First-principles data

Calculations on Ga1 O2 S1 Sb1 (P4mm) with LDA yield a K_0 of 115 GPa.
With PBEsol, we obtain for H4 Lu1 Y1 (P4/nmm) (2 + 2 superlattice) an atomic volume of 10.8 Å3/atom.
With HSE03, we obtain for Ge3 Hf4 Si1 Ta4 (Amm2) a calculated VBM–CBM gap of 0.00 eV.
With PBEsol, we obtain for Co1 Ir1 W2 (Pmmm) a K_0 of 334 GPa.
With r2SCAN, we obtain for Cu1 Ti2 V1 (P42/mmc) (on the lattice of Ti2VAu) (remark: without LO-TO splitting) a top zone-centre optical mode of 326 cm⁻¹.
With PBEsol, we obtain for Al2B4As3P3 (Cm) (remark: doubtful: it relaxed to a cell whose proportions differ from the given one's by over 8%) a density of states N(E) averaged over approximately E_F ± 0.4 eV of 0.094 states/eV per atom and a formation energy referenced to the P3m1 phases of AlB2As3 and AlB2P3 of 6.733 meV atom⁻¹.
Calculations on Br5 I1 Li2 Te1 (Cm) (+2% uniaxial strain along [100], other dimensions held) with PET-OMat-S+D3(BJ) (machine-learned potential) yield a ΔE vs. the undeformed cell of 1.539 meV atom⁻¹ and a longitudinal stress in uniaxial tension (+) or compression (−) of 0.826 GPa.
Calculations on Ag1 Cl6 Ir1 K2 (P-3m1) (-0.5% uniaxial strain along [1-100]) with PBEsol (remark: without LO-TO splitting) yield a top zone-centre optical mode of 323 cm⁻¹.
With HSE03, we obtain for Pt1 Se4 Sn1 (P2/m) a calculated VBM–CBM gap of 0.00 eV.
With PBEsol, we obtain for S2 Se2 Te1 Zn5 (R3m) (-1.5% biaxial strain in the (10-10) plane) a ΔE vs. the undeformed cell of 3.726 meV atom⁻¹ and a mean in-plane normal stress in the tension-positive convention of -1.816 GPa.
With rVV10, we obtain for At1 Ca3 I5 (R3) a heat of formation of -1.93 eV atom⁻¹.
With HSE06, we obtain for ScPtAgIn (F-43m) a calculated VBM–CBM gap of 0.00 eV.